- SiFClI + F⁻ channel of DEA to gaseous SiF₂ClI: B2GP-PLYP-D3(BJ)//ωB97X-D3(BJ) (remark: not checked against measurements) 0 K thermochemical threshold energy 3.17 eV
- OH⁺ + RuO + 2e⁻ fragmentation channel of gas-phase RuO(OH) under electron impact: B2GP-PLYP-D3(BJ)//ωB97X-D3(BJ) (remark: not checked against measurements; a ground state's spin is unsure) 0 K thermochemical threshold energy 16.77 eV
- dissociative attachment of a free electron to TiF₄(CO) (gas phase, products TiF₃(CO)⁻ and F): B2GP-PLYP-D3(BJ)//ωB97X-D3(BJ) (remark: not checked against measurements) 0 K thermochemical threshold energy 3.66 eV
- gas-phase dissociative electron attachment e⁻ + MoCl(PMe3)2 → Mo(PMe3)2⁻ + Cl: ωB97M-V//ωB97X-D3(BJ) (remark: not checked against measurements; a ground state's spin is unsure) 0 K thermochemical threshold energy 5.27 eV
- the gas-phase dissociative electron attachment e⁻ + InMe2(NMe2) → InMe2 + NMe2⁻: B2GP-PLYP-D3(BJ)//ωB97X-D3(BJ) (remark: not checked against measurements) 0 K thermochemical threshold energy 2.26 eV
- VF₃ + F⁻ channel of DEA to gaseous VF₄: CCSD(T)//ωB97X-D3(BJ) (remark: not checked against measurements; some of this molecule's thresholds have a large triples correction; a structure keeps a stray imaginary mode) 0 K thermochemical threshold energy 1.34 eV
- gas-phase dissociative electron attachment e⁻ + AlMe(OSiMe3) → Al(OSiMe3) + CH3⁻: ωB97M-V//ωB97X-D3(BJ) (remark: not checked against measurements) 0 K thermochemical threshold energy 1.19 eV
- dissociative ionization of gas-phase ZrOBr by electron impact to give ZrO⁺ + Br + 2e⁻: ωB97M-V//ωB97X-D3(BJ) (remark: not checked against measurements) 0 K thermochemical threshold energy 10.76 eV